Relaxed structures from a DFT study of CH3C(C)NC adsorbed on Al/Co-terminated CoAl(110) precovered with 14.3 Al per nm²

They can include metastable forms and reference structures, such as a clean host or a free molecule. Learned potentials proposed many of the starting structures, and made any amorphous part.

A slab (Al45C4Co32H3N), relaxed in rev-vdW-DF2 with the first 32 atoms held:
85
Lattice="9.8332 0 0 -3.2777 9.2708 0 0 0 25" pbc="T T F"
Al 0 0 6
Co 2.458 0 6
Al 4.917 0 6
Co 7.375 0 6
Co -0.819 2.318 6
Al 1.639 2.318 6
Co 4.097 2.318 6
Al 6.555 2.318 6
Al -1.639 4.635 6
Co 0.819 4.635 6
Al 3.278 4.635 6
Co 5.736 4.635 6
Co -2.458 6.953 6
Al 0 6.953 6
Co 2.458 6.953 6
Al 4.917 6.953 6
Co 0.819 1.159 8.007
Al 3.278 1.159 8.007
Co 5.736 1.159 8.007
Al 8.194 1.159 8.007
Al 0 3.477 8.007
Co 2.458 3.477 8.007
Al 4.917 3.477 8.007
Co 7.375 3.477 8.007
Co -0.819 5.794 8.007
Al 1.639 5.794 8.007
Co 4.097 5.794 8.007
Al 6.555 5.794 8.007
Al -1.639 8.112 8.007
Co 0.819 8.112 8.007
Al 3.278 8.112 8.007
Co 5.736 8.112 8.007
Al 0.004 0.004 10.032
Al 1.643 2.318 10.033
Co 4.095 2.318 10.001
Al 6.562 2.322 10.004
Co 9.013 2.31 10.001
Co 0.816 4.635 9.981
Al 3.28 4.631 10.031
Co 5.733 4.644 10.015
Al 8.184 4.643 10.016
Al 4.915 6.947 10.034
Al -0.01 6.961 10.014
Co 2.467 6.958 9.996
Co 7.37 6.956 10.015
Co -0.826 9.27 10.015
Al 1.636 9.263 10.005
Co 4.107 9.263 10.011
Al -0.015 3.49 11.94
Al 1.625 5.806 11.917
Al 3.272 1.168 12.004
Co 5.746 1.151 11.97
Al 4.907 3.478 12
Co 7.359 3.49 12.05
Co 0.837 1.162 12.107
Al 8.203 1.166 12.052
Co 2.459 3.482 12.124
Co -0.818 5.798 12.065
Co 4.096 5.774 12.116
Al 6.569 5.811 12.059
Al -1.649 8.092 12.057
Co 0.801 8.121 12.056
Al 3.273 8.101 12.054
Co 5.735 8.114 12.057
Al 4.988 0.08 13.989
Al 6.508 2.241 13.985
Al 1.216 2.586 14.124
Al -1.464 4.516 14.061
Al 2.841 4.933 14.13
Al 0.195 6.785 14.064
Al 4.946 7.057 14.081
Al 6.485 9.216 14.078
Al 3.826 2.509 14.502
Al 2.449 0.088 14.642
Al 5.612 4.628 14.635
C 1.543 5.944 15.338
Al 8.603 1.864 15.376
C -0.167 3.547 15.358
Al 2.751 7.492 15.362
N 0.332 4.148 16.491
C 1.092 5.206 16.523
C 1.522 5.691 17.884
H 2.624 5.7 17.954
H 1.177 6.727 18.047
H 1.119 5.049 18.677

A slab (Al45C4Co32H3N), relaxed in rev-vdW-DF2 with the first 32 atoms held:
85
Lattice="9.8332 0 0 -3.2777 9.2708 0 0 0 25" pbc="T T F"
Al 0 0 6
Co 2.458 0 6
Al 4.917 0 6
Co 7.375 0 6
Co -0.819 2.318 6
Al 1.639 2.318 6
Co 4.097 2.318 6
Al 6.555 2.318 6
Al -1.639 4.635 6
Co 0.819 4.635 6
Al 3.278 4.635 6
Co 5.736 4.635 6
Co -2.458 6.953 6
Al 0 6.953 6
Co 2.458 6.953 6
Al 4.917 6.953 6
Co 0.819 1.159 8.007
Al 3.278 1.159 8.007
Co 5.736 1.159 8.007
Al 8.194 1.159 8.007
Al 0 3.477 8.007
Co 2.458 3.477 8.007
Al 4.917 3.477 8.007
Co 7.375 3.477 8.007
Co -0.819 5.794 8.007
Al 1.639 5.794 8.007
Co 4.097 5.794 8.007
Al 6.555 5.794 8.007
Al -1.639 8.112 8.007
Co 0.819 8.112 8.007
Al 3.278 8.112 8.007
Co 5.736 8.112 8.007
Al 0.003 0.004 10.026
Al 4.918 0 9.998
Co -0.817 2.313 10.013
Al 1.638 2.317 10.035
Co 4.094 2.322 10.002
Al 6.562 2.32 10.003
Co 0.816 4.63 9.995
Al 3.28 4.635 10.03
Co 5.734 4.644 10.007
Al 8.191 4.639 10.019
Al 4.911 6.945 10.03
Co 7.374 6.95 10.017
Al -0.009 6.954 10.015
Co 2.465 6.958 9.996
Co -0.823 9.269 10.003
Co 4.105 9.267 10.014
Al 1.621 5.806 11.926
Al 3.264 1.168 11.993
Co 5.737 1.16 11.992
Al -0.022 3.494 11.996
Al 4.91 3.49 11.99
Co 7.347 3.483 12.024
Al 6.554 5.807 12.044
Al -1.645 8.096 12.03
Al 3.277 8.101 12.04
Co 5.738 8.102 12.04
Co 0.809 8.152 12.021
Co 0.828 1.156 12.1
Al 8.2 1.155 12.063
Co 2.467 3.479 12.121
Co -0.832 5.792 12.105
Co 4.085 5.772 12.13
Al 5.028 0.044 14.001
Al 6.513 2.276 13.987
Al 0.197 6.886 13.99
Al 1.323 2.523 14.09
Al -1.603 4.571 14.087
Al 2.815 4.888 14.138
Al 4.929 7.067 14.072
Al 6.529 9.161 14.065
Al 3.901 2.471 14.514
Al 2.482 0.085 14.655
Al 5.542 4.636 14.658
C -0.082 3.394 15.174
Al 8.614 1.792 15.288
C 1.592 5.932 15.334
Al 2.779 7.48 15.423
N -0.465 4.571 15.756
C 0.342 5.694 15.959
C -0.184 6.537 17.103
H -1.284 6.558 17.104
H 0.203 7.565 17.074
H 0.142 6.072 18.051
